Measurements on AgGaSe2 (I-42d) find a thermal conductivity of 1.1 W/(m K) (chalcopyrite, single crystal). According to Boltzmann equation in PET-MAD, on a structure that the potential relaxed and DFT didn't, silver selenogallate (space group I-42d) (temperature: 300, grain: 20) has a mean LTC at 300 K (phonon Boltzmann equation, machine-learned force field) of 0.91 W m-1 K-1, a lattice thermal conductivity along the most conductive direction at 300 K from the Boltzmann transport equation with a machine-learned potential of 0.95 W m-1 K-1, a lattice thermal conductivity along the least conductive direction at 300 K (BTE, machine-learned potential) of 0.83 W m-1 K-1, a κph anisotropy ratio (max/min, 300 K, MLFF + BTE) of 1.15, a direction-averaged LTC in the isotopically pure limit at 300 K (MLP-based phonon BTE) of 0.92 W m-1 K-1 and an avg. phonon linewidth/frequency (300 K, BTE, ML potential) of 4.37 %.

At the Boltzmann equation in PET-MAD, on a structure that the potential relaxed and DFT didn't level, magnesium telluride (space group F-43m) (temperature: 300) shows a mean LTC at 300 K (phonon Boltzmann equation, machine-learned force field) of 17.12 W m-1 K-1, a lattice thermal conductivity along the most conductive direction at 300 K from the Boltzmann transport equation with a machine-learned potential of 17.12 W m-1 K-1, a lattice thermal conductivity along the least conductive direction at 300 K (BTE, machine-learned potential) of 17.12 W m-1 K-1, a κph anisotropy ratio (max/min, 300 K, MLFF + BTE) of 1.00, a direction-averaged LTC in the isotopically pure limit at 300 K (MLP-based phonon BTE) of 17.95 W m-1 K-1 and an avg. phonon linewidth/frequency (300 K, BTE, ML potential) of 0.90 %.

At the Boltzmann equation in PET-MAD, on a structure that the potential relaxed and DFT didn't level, Cd2MgTe3 (space group Cc) (temperature: 300) shows a mean LTC at 300 K (phonon Boltzmann equation, machine-learned force field) of 3.85 W m-1 K-1, a lattice thermal conductivity along the most conductive direction at 300 K from the Boltzmann transport equation with a machine-learned potential of 4.41 W m-1 K-1, a lattice thermal conductivity along the least conductive direction at 300 K (BTE, machine-learned potential) of 3.30 W m-1 K-1, a κph anisotropy ratio (max/min, 300 K, MLFF + BTE) of 1.33, a direction-averaged LTC in the isotopically pure limit at 300 K (MLP-based phonon BTE) of 3.90 W m-1 K-1 and an avg. phonon linewidth/frequency (300 K, BTE, ML potential) of 1.66 %.

When ZnGa2O4 (Fd-3m) is measured, the thermal conductivity is 22.13 W/(m K) (spinel, single crystal, 298 K). According to Boltzmann equation in PET-OMat, on a structure that the potential relaxed and DFT didn't, ZnGa2O4 (space group Fd-3m) (temperature: 300) has a mean LTC at 300 K (phonon Boltzmann equation, machine-learned force field) of 18.51 W m-1 K-1, a lattice thermal conductivity along the most conductive direction at 300 K from the Boltzmann transport equation with a machine-learned potential of 18.51 W m-1 K-1, a lattice thermal conductivity along the least conductive direction at 300 K (BTE, machine-learned potential) of 18.51 W m-1 K-1, a κph anisotropy ratio (max/min, 300 K, MLFF + BTE) of 1.00, a direction-averaged LTC in the isotopically pure limit at 300 K (MLP-based phonon BTE) of 18.76 W m-1 K-1 and an avg. phonon linewidth/frequency (300 K, BTE, ML potential) of 1.74 %.